According to r²SCAN, the Zr-Fe compound Zr₅Fe (C2/m, monoclinic) has a G of 39.4 GPa, a Young's modulus of 104 GPa, a negative ratio of transverse to axial strain of 0.32, a calculated density of 6.72 g/cc, a bulk modulus −V(∂P/∂V) of 96.2 GPa and an elastic anisotropy index Aᵁ of 0.69. At the r²SCAN level, La₂Pd₃CuGe₄ (lanthanum palladium copper germanide) (P4̄m2, tetragonal) shows an average partial charge on lanthanum by Bader partitioning of 1.60 e, an average partial charge on palladium by Bader partitioning of -0.80 e, an average partial charge on copper by Bader partitioning of -0.16 e and an average partial charge on germanium by Bader partitioning of -0.16 e. According to r2SCAN shifted to the HSE06 gap, Cs₂F₅OTiTl (I4mm, tetragonal) has a refractive index perpendicular to the c axis at 589 nm of 1.67 and a refractive index along the c axis at 589 nm of 1.80. According to r2SCAN+rVV10, K₃Ac₃NpS₈ (potassium actinium neptunium sulfide) (R3̄m, rhombohedral) has a separation of the two highest valence bands in the VBM spin channel of 0.05 eV. At the r²SCAN level, CaCu4Ga6 (P-6m2) shows a width of the hyperbolic region of 0.00 eV and an average interband ε₂ between 800 and 2500 nm of 66. According to r2SCAN+U shifted to the HSE06 gap, LaBiMn₂O₆ (lanthanum bismuth manganese oxide) (Pmc2₁, orthorhombic) has an index of refraction along a at a wavelength of 589 nm of 2.64, a refractive index for 589 nm light polarised parallel to the b-axis of 2.90 and a refractive index along the c axis at 589 nm of 2.78. At the r²SCAN level, TlAg2AuF8 (P-1) shows a 5d orbital population per Au atom (occupied states) of 8.7, a barycentre of the filled part of the Au 5d band referenced to the valence band edge E_v of -4.14 eV, a 2p orbital population per F atom (occupied states) of 5.6 and a barycentre of the filled part of the F 2p band referenced to the valence band edge E_v of -3.93 eV. At the r²SCAN level, the Gd-Zn compound Gd₂Zn₁₇ (R3̄m, rhombohedral) shows a smallest zinc–zinc separation d_min of 2.53 Å and a minimum gadolinium–zinc bond distance d_min of 3.08 Å. At the r²SCAN level, Pt₃AlB (platinum aluminum boride) (R3̄c, rhombohedral) shows an optical reflectivity R at 450 nm of 50 %, an optical reflectivity R at 550 nm of 50 %, an optical reflectivity R at 633 nm of 50 % and an optical reflectivity R at 650 nm of 49 %. At the r2SCAN+rVV10 level, ordered Sr₄Sb₀.₅As₂.₅ (I4̄, tetragonal) shows an average Bader volume of Sr of 20.6 Å^3, an average Bader volume of Sb of 49.2 Å^3 and an average Bader volume of As of 43.1 Å^3. At the r2SCAN+rVV10 level, Zn₃In₂Te₆ (zinc indium telluride) (R3, rhombohedral) shows a barycentre of the filled part of the Te 5s band referenced to the valence band edge E_v of -10.96 eV, a 5p orbital population per Te atom (occupied states) of 4.7 and a barycentre of the filled part of the Te 5p band referenced to the valence band edge E_v of -2.34 eV. According to r²SCAN, the Ti-Ni-Pd compound Ti₂NiPd₆ (Fmmm, orthorhombic) has a Ti 3d partial density of states at the Fermi level per eV per Ti atom of 0.45, a Ni 3d partial density of states at the Fermi level per eV per Ni atom of 0.22 and a Pd 4d partial density of states at the Fermi level per eV per Pd atom of 0.14. According to r²SCAN, the Y-Ga-Al compound Y₄GaAl₁₂ (Im3̄m, cubic) has an average partial charge on yttrium by Bader partitioning of 1.41 e, an average partial charge on gallium by Bader partitioning of -1.19 e and an average partial charge on aluminum by Bader partitioning of -0.37 e. According to r2SCAN shifted to the HSE06 gap, LiAgSb2Se4 (P2/m) has a refractive index extrapolated to infinite wavelength of 4.20, a clamped-ion dielectric permittivity ε(∞) of 17.7, a real part of the complex refractive index at 589 nm of 5.84, a long-wavelength refractive-index anisotropy of 0.294, a refractive-index anisotropy at 589 nm of 1.136 and a threshold energy for direct absorption of 1 per micrometer of 1.13 eV. According to r²SCAN, Ca2Rh3Au (R-3m) has a d ln M/d ln V of 5.37 and a bulk modulus −V(∂P/∂V) of 123 GPa. At the r²SCAN level, the 121Sb Mössbauer spectrum of freieslebenite AgPbS₃Sb shows an isomer shift (IS) at the Sb site relative to InSb of -3.61 mm/s, a Sb quadrupole coupling constant of 11.25 mm/s, a principal EFG component V_zz at the Sb site of -25.7 ×10²¹ V/m² and a η of the EFG at Sb of 0.31.